Calculated properties

We ran HSE06 on r2SCAN geometries on the extrinsic stacking fault on (111) in BeSe (F-43m) (remark: not checked against measurements) and found that its fault energy is 33.6 mJ/m².
We ran PBEsol on r2SCAN geometries on the I2 stacking fault on (0001) in a random wurtzite Ga0.75Al0.25N alloy (without segregation) (remark: the same calculation in r2SCAN missed its lab check) and found that its fault energy is 60.0 mJ/m².
We ran HSE06 on r2SCAN geometries on the APB on (110) in cubic indium monoarsenide (InAs) (F-43m, #216) (after sliding sideways from the ideal structure, with 10×10²⁰ free holes per cm³) (remark: not checked against measurements; the cell has little or no gap) and found that its fault energy is 321 mJ/m².
When the (10-10) inversion domain boundary with the IDB* structure in hexagonal gallium mononitride (GaN) (P6_3mc, #186) (with 2×10²⁰ free holes per cm³) is calculated with r2SCAN (remark: not checked against measurements), the fault energy is 323 mJ/m².
We ran r2SCAN on the deformation-type intrinsic stacking fault (I2) on (0001) in hexagonal titanium (Ti) (P6_3/mmc, #194) (in a short supercell) (remark: this method missed its lab check on alloys) and found that its fault energy is 345 mJ/m².
When the coherent (111) twin boundary in cubic boron monoarsenide (BAs) (F-43m, #216) (a rotation twin, under 3% compressive strain along the plane's normal, counting the work against that constant stress) is calculated with r2SCAN (remark: not checked against measurements), the fault energy is 44.1 mJ/m².
We ran PBEsol on r2SCAN geometries on the I2 stacking fault on (0001) in a random wurtzite Al0.917Y0.083N alloy (without segregation) (remark: the same calculation in r2SCAN missed its lab check) and found that its fault energy is 263 mJ/m².
When the intrinsic stacking fault (ISF) on (111) in cubic carbon (C) (Fd-3m, #227) (with 2×10²⁰ free electrons per cm³) is calculated with PBEsol on r2SCAN geometries (remark: not checked against measurements), the fault energy is 258 mJ/m².
We ran PBEsol on r2SCAN geometries on the APB on (110) in cubic NiGa (Pm-3m, #221) (with a shift of 1/2[1-11], after sliding sideways from the ideal structure) (remark: the same calculation in r2SCAN missed its lab check) and found that its fault energy is 184 mJ/m².
We ran r2SCAN on the coherent (111) twin boundary in cubic gallium monophosphide (GaP) (F-43m, #216) (a rotation twin, with 2×10²⁰ free electrons per cm³) (remark: not checked against measurements) and found that its fault energy is 20.0 mJ/m².
When the inclusion of four hexagonally stacked layers on (111) in AlSb (F-43m) (both faces together) is calculated with r2SCAN (remark: not checked against measurements), the fault energy is 61.2 mJ/m² and the fault energy before relaxation is 63.0 mJ/m².
We ran LDA on r2SCAN geometries on the intrinsic stacking fault (ISF) on (111) in cubic carborundum (SiC) (F-43m, #216) (under 3% compressive strain along the plane's normal, counting the work against that constant stress) (remark: not checked against measurements) and found that its fault energy is 27.1 mJ/m².
We ran HSE06 on r2SCAN geometries on the (10-10) inversion domain boundary with the IDB* structure in hexagonal indium monophosphide (InP) (P6_3mc, #186) (remark: not checked against measurements) and found that its fault energy is 166 mJ/m².
We ran PBEsol on r2SCAN geometries on the APB on (110) in cubic boron nitride (BN) (F-43m, #216) (after sliding sideways from the ideal structure, under 3% compressive strain along the plane's normal, counting the work against that constant stress) (remark: not checked against measurements) and found that its fault energy is 6013 mJ/m².
We ran HSE06 on r2SCAN geometries on the deformation-type intrinsic stacking fault (I2) on (0001) in hexagonal germanium (Ge) (P6_3/mmc, #194) and found that its fault energy is -76.3 mJ/m².
We ran r2SCAN on the intrinsic stacking fault (ISF) on (111) in cubic platinum (Pt) (Fm-3m, #225) (under 2% compressive biaxial strain in the plane) (remark: not checked against measurements) and found that its fault energy is 242 mJ/m².
When random fcc Cu0.75Pd0.25 alloy with an intrinsic stacking fault on (111) (without segregation) is calculated with r2SCAN (remark: this method missed its lab check), the fault energy is 57.9 mJ/m².
When the inversion domain boundary of the type IDB* on (11-20) in CdS (P63mc) is calculated with r2SCAN (remark: not checked against measurements), the fault energy is 122 mJ/m².
When random fcc Cu0.917Zn0.083 alloy with an intrinsic stacking fault on (111) (without segregation) is calculated with PBEsol on r2SCAN geometries (remark: the same calculation in r2SCAN missed its lab check), the fault energy is 24.3 mJ/m².
When the coherent (111) twin boundary in cubic gallium monoarsenide (GaAs) (F-43m, #216) (a rotation twin, under 2% compressive biaxial strain in the plane) is calculated with LDA on r2SCAN geometries (remark: not checked against measurements), the fault energy is 15.6 mJ/m².
When the intrinsic stacking fault (ISF) on (111) in cubic aluminium arsenide (AlAs) (F-43m, #216) (under 3% compressive strain along the plane's normal, counting the work against that constant stress) is calculated with HSE06 on r2SCAN geometries (remark: not checked against measurements), the fault energy is 34.6 mJ/m².
When the (10-10) inversion domain boundary with the IDB* structure in hexagonal aluminium nitride (AlN) (P6_3mc, #186) (with 2×10²⁰ free electrons per cm³) is calculated with r2SCAN (remark: not checked against measurements), the fault energy is 243 mJ/m².
When the coherent (111) twin boundary in cubic zinc monoselenide (ZnSe) (F-43m, #216) (a rotation twin, with 10×10²⁰ free electrons per cm³) is calculated with LDA on r2SCAN geometries (remark: not checked against measurements), the fault energy is 15.1 mJ/m².
When the (111) ISF in zb-Al0.25In0.75As (random alloy) (without segregation) is calculated with r2SCAN (remark: this method missed its lab check), the fault energy is 26.3 mJ/m².
We ran PBEsol on r2SCAN geometries on the I2 stacking fault on (0001) in Hf (P63/mmc) (under 2% compressive biaxial strain in the plane) (remark: not checked against measurements) and found that its fault energy is 311 mJ/m².
We ran HSE06 on r2SCAN geometries on the coherent (111) twin boundary in cubic cadmium(II) telluride (CdTe) (F-43m, #216) (a rotation twin, under 2% compressive biaxial strain in the plane) (remark: not checked against measurements) and found that its fault energy is 3.6 mJ/m².
We ran PBEsol on r2SCAN geometries on the antiphase boundary on (111) in Cu3Au (Pm-3m) (with a shift of 1/2[1-10]) (remark: the same calculation in r2SCAN missed its lab check) and found that its fault energy is 101 mJ/m².
When the four-layer hexagonal inclusion on (111) in cubic elemental silicon (Si) (Fd-3m, #227) (both faces together) is calculated with HSE06 on r2SCAN geometries (remark: not checked against measurements), the fault energy is 117 mJ/m².
When the antiphase boundary on (110) in CoAl (Pm-3m) (with a shift of 1/2[1-11], after sliding sideways from the ideal structure) is calculated with PBEsol on r2SCAN geometries (remark: the same calculation in r2SCAN missed its lab check), the fault energy is 1076 mJ/m².
We ran r2SCAN on the I3 (T2) fault on the (0001) plane of hexagonal zirconium (Zr) (P6_3/mmc, #194) (remark: not checked against measurements) and found that its fault energy is 376 mJ/m² and its fault energy before relaxation is 382 mJ/m².
We ran RPBE on r2SCAN geometries on the coherent twin boundary on (10-11) in Os (P63/mmc) (remark: not checked against measurements) and found that its fault energy is 715 mJ/m².
When the antiphase boundary on (110) in AlP (F-43m) (after sliding sideways from the ideal structure) is calculated with PBEsol on r2SCAN geometries (remark: not checked against measurements), the fault energy is 1021 mJ/m².